First-principles data

At the HSE06 hybrid DFT level, Ag on Si's site next to interstitial H in diamond cubic Si in Fd-3m (charge 0, spin 1, about C3v symmetry, nucleus: Si with 4 Si at 2.33 to 2.36 Å, 2.33 Å from the atom with the most spin, mean of 6 alike) (remark: not fully relaxed; the isotropic part lacks core polarization) shows an A$_{iso}$(²⁹Si) of -0.91 MHz and an anisotropic HF interaction constant b for ²⁹Si (defined by A∥ = a + 2b) of -1.50 MHz.